Calculations on an extra Sn atom in organosilicate glass (SiCOH) with one methyl group to each Si (q = 0, cell-to-cell mean) with PBEsol on r²SCAN geometries (remark: not checked against measurements; the glass is a bond-switching model; a lower path may be missing) yield a migration energy barrier to a distance of 10 Å, referenced to the lowest site of 1.97 eV. With r2SCAN, we obtain for amorphous ZrO2 with one added Ir atom (q = +1, cell-to-cell mean) (remark: not checked against measurements; a learned potential made the glass; a saddle is unconfirmed) a migration energy barrier to a distance of 10 Å, referenced to the lowest site of 3.38 eV. Calculations on amorphous GeSe with one added Co atom (q = +1, cell-to-cell mean) with r2SCAN (remark: not checked against measurements; a learned potential made the glass; charge or spin leaves the guest in some cells; an electronic state is unsure) yield a migration energy barrier to a distance of 10 Å, referenced to the lowest site of 1.50 eV. Calculations on amorphous HfO2 with one added Zn atom (q = +2, cell-to-cell mean) with DD-PBE0 on r²SCAN geometries (remark: not checked against measurements; a learned potential made the glass) yield a migration energy barrier to a distance of 10 Å, referenced to the lowest site of 2.64 eV. With DD-PBE0 on r²SCAN geometries, we obtain for an extra Mo atom in hydrogenated amorphous silicon carbonitride (SiCN:H) with 21% H (charge +1, mean over cells) (remark: not checked against measurements; the glass is a bond-switching model; an electronic state is unsure; the guest binds to a flaw of the glass in some cells; charge or spin leaves the guest in some cells) a migration energy barrier to a distance of 10 Å, referenced to the lowest site of 4.44 eV. With r²SCAN+rVV10 on r²SCAN geometries, we obtain for amorphous SnO2 with one added Ir atom (q = -1, cell-to-cell mean) (remark: not checked against measurements; a learned potential made the glass; charge or spin leaves the guest in some cells; a saddle is unconfirmed; a lower path may be missing) a migration energy barrier to a distance of 10 Å, referenced to the lowest site of 3.93 eV. Calculations on an extra Co atom in amorphous Zr2Al2O7 (charge +2, mean over cells) with PBEsol on r²SCAN geometries (remark: not checked against measurements; a learned potential made the glass; an electronic state is unsure) yield a migration energy barrier to a distance of 10 Å, referenced to the lowest site of 2.42 eV. Calculations on an extra Ag atom in amorphous SiOₓ with x = 1.5 (q = +1, cell-to-cell mean) with r²SCAN+rVV10 on r²SCAN geometries (remark: not checked against measurements; the glass is a bond-switching model) yield a migration energy barrier to a distance of 10 Å, referenced to the lowest site of 0.45 eV. With HSE06 on r²SCAN geometries, we obtain for amorphous LaAlO3 with one added Ti atom (q = +1, cell-to-cell mean) (remark: not checked against measurements; a learned potential made the glass; charge or spin leaves the guest in some cells; an electronic state is unsure) a migration energy barrier to a distance of 10 Å, referenced to the lowest site of 2.93 eV. Calculations on a single interstitial Y atom in a-SiBCN:H with 8% H (q = +1, cell-to-cell mean) with DD-PBE0 on r²SCAN geometries (remark: not checked against measurements; the glass is a bond-switching model; the guest binds to a flaw of the glass in some cells; may be too low, as a lower state was found; a lower path may be missing) yield a migration energy barrier to a distance of 10 Å, referenced to the lowest site of 4.20 eV. With HSE06 on r²SCAN geometries, we obtain for an extra La atom in amorphous Y2O3 (charge +3, mean over cells) (remark: not checked against measurements; a learned potential made the glass; may be too low, as a lower state was found; a lower path may be missing) a migration energy barrier to a distance of 10 Å, referenced to the lowest site of 4.90 eV. Calculations on an extra Co atom in amorphous LaAlO3 (charge 0, mean over cells) with PBEsol on r²SCAN geometries (remark: not checked against measurements; a learned potential made the glass) yield a migration energy barrier to a distance of 10 Å, referenced to the lowest site of 1.34 eV. Calculations on amorphous HfSiO4 with one added Na atom (q = +1, cell-to-cell mean) with r2SCAN (remark: not checked against measurements; a learned potential made the glass; a lower path may be missing) yield a migration energy barrier to a distance of 10 Å, referenced to the lowest site of 1.55 eV. With HSE06 on r²SCAN geometries, we obtain for amorphous GeS2 with one added Rh atom (q = +1, cell-to-cell mean) (remark: not checked against measurements; a learned potential made the glass; the guest binds to a flaw of the glass in some cells; the glass settles at the lowest site, which raises the barrier) a migration energy barrier to a distance of 10 Å, referenced to the lowest site of 2.29 eV. With r2SCAN, we obtain for one extra Ti atom in 7% F fluorosilicate glass (SiOF) (q = 0, cell-to-cell mean) (remark: not checked against measurements; the glass is a bond-switching model; charge or spin leaves the guest in some cells; a lower path may be missing) a migration energy barrier to a distance of 10 Å, referenced to the lowest site of 2.23 eV. Calculations on an extra Ti atom in amorphous Si3N4 (charge +1, mean over cells) with DD-PBE0 on r²SCAN geometries (remark: not checked against measurements; a learned potential made the glass; the guest binds to a flaw of the glass in some cells; a lower path may be missing; charge or spin leaves the guest in some cells) yield a migration energy barrier to a distance of 10 Å, referenced to the lowest site of 4.09 eV. With r2SCAN, we obtain for amorphous Ta3N5 with one added Zn atom (q = +2, cell-to-cell mean) (remark: not checked against measurements; a learned potential made the glass; a lower path may be missing) a migration energy barrier to a distance of 10 Å, referenced to the lowest site of 2.90 eV. Calculations on an extra W atom in organosilicate glass (SiCOH) with one methyl group to each Si (charge +1, mean over cells) with DD-PBE0 on r²SCAN geometries (remark: not checked against measurements; the glass is a bond-switching model; a saddle is unconfirmed; a lower path may be missing) yield a migration energy barrier to a distance of 10 Å, referenced to the lowest site of 5.47 eV. With r2SCAN, we obtain for amorphous HfSiO4 with one added Ag atom (q = +1, cell-to-cell mean) (remark: not checked against measurements; a learned potential made the glass) a migration energy barrier to a distance of 10 Å, referenced to the lowest site of 1.32 eV. With HSE06 on r²SCAN geometries, we obtain for an extra La atom in hydrogenated amorphous silicon nitride (SiN:H) with 20% H (charge +1, mean over cells) (remark: not checked against measurements; the glass is a bond-switching model; a lower path may be missing; the guest binds to a flaw of the glass in some cells) a migration energy barrier to a distance of 10 Å, referenced to the lowest site of 4.58 eV. With PBEsol on r²SCAN geometries, we obtain for amorphous Si2N2O with one added Sn atom (q = 0, cell-to-cell mean) (remark: not checked against measurements; a learned potential made the glass; the guest binds to a flaw of the glass in some cells; an electronic state is unsure) a migration energy barrier to a distance of 10 Å, referenced to the lowest site of 4.08 eV. With DD-PBE0 on r²SCAN geometries, we obtain for an extra Ni atom in amorphous SiBCN with 8% H (charge 0, mean over cells) (remark: not checked against measurements; the glass is a bond-switching model; an electronic state is unsure; the guest binds to a flaw of the glass in some cells; a lower path may be missing) a migration energy barrier to a distance of 10 Å, referenced to the lowest site of 2.89 eV. With r²SCAN+rVV10 on r²SCAN geometries, we obtain for an extra Ag atom in amorphous AlN (charge +1, mean over cells) (remark: not checked against measurements; a learned potential made the glass; a lower path may be missing) a migration energy barrier to a distance of 10 Å, referenced to the lowest site of 2.87 eV. With DD-PBE0 on r²SCAN geometries, we obtain for an extra Au atom in amorphous Al2O3 (charge +1, mean over cells) (remark: not checked against measurements; a learned potential made the glass; a lower path may be missing) a migration energy barrier to a distance of 10 Å, referenced to the lowest site of 3.15 eV. Calculations on an extra scandium atom in amorphous hydrogenated silicon carbide (a-SiC:H) with H content of 42% (q = +1, cell-to-cell mean) with r²SCAN+rVV10 on r²SCAN geometries (remark: not checked against measurements; the glass is a bond-switching model; a lower path may be missing) yield a migration energy barrier to a distance of 10 Å, referenced to the lowest site of 3.11 eV. Calculations on amorphous HfSiO4 with one added Ti atom (q = +3, cell-to-cell mean) with DD-PBE0 on r²SCAN geometries (remark: not checked against measurements; a learned potential made the glass) yield a migration energy barrier to a distance of 10 Å, referenced to the lowest site of 2.54 eV. With r²SCAN+rVV10 on r²SCAN geometries, we obtain for an extra Ag atom in OSG (SiCOH) in which one quarter of the bridges are CH2 (q = 0, cell-to-cell mean) (remark: not checked against measurements; the glass is a bond-switching model) a migration energy barrier to a distance of 10 Å, referenced to the lowest site of 0.34 eV. Calculations on amorphous SnO2 with one added Mg atom (q = +2, cell-to-cell mean) with r2SCAN (remark: not checked against measurements; a learned potential made the glass) yield a migration energy barrier to a distance of 10 Å, referenced to the lowest site of 2.81 eV. With r²SCAN+rVV10 on r²SCAN geometries, we obtain for amorphous As2Se3 with one added Rh atom (q = +1, cell-to-cell mean) (remark: the same calculation in r2SCAN missed its lab check; a learned potential made the glass; the guest binds to a flaw of the glass in some cells; a lower path may be missing) a migration energy barrier to a distance of 10 Å, referenced to the lowest site of 1.70 eV. With PBEsol on r²SCAN geometries, we obtain for amorphous ZrO2 with one added Rh atom (q = +1, cell-to-cell mean) (remark: not checked against measurements; a learned potential made the glass; a lower path may be missing) a migration energy barrier to a distance of 10 Å, referenced to the lowest site of 2.39 eV. Calculations on an additional Sr atom in organosilicate glass (SiCOH) containing one CH3 group for every three Si (q = +2, cell-to-cell mean) with HSE06 on r²SCAN geometries (remark: not checked against measurements; the glass is a bond-switching model) yield a migration energy barrier to a distance of 10 Å, referenced to the lowest site of 1.17 eV. Calculations on an added Co atom in a-SiCN:H (H content 21 at.%) (q = +1, cell-to-cell mean) with DD-PBE0 on r²SCAN geometries (remark: not checked against measurements; the glass is a bond-switching model; the guest binds to a flaw of the glass in some cells; the glass settles at the lowest site, which raises the barrier; an electronic state is unsure; a lower path may be missing) yield a migration energy barrier to a distance of 10 Å, referenced to the lowest site of 2.63 eV.